Simulation summary

## ZrTi₃V₂C₆ (No. 12), lead dopant on a vanadium site, site fraction 1/6
PBEsol results
remark: doubtful: two programs disagree under PBEsol
energy of substitution: 8.15 eV